Computed values

C22H12S4 [P-1], under 4 GPa pressure by DFT (LDA) => m_e* 2.75 m_0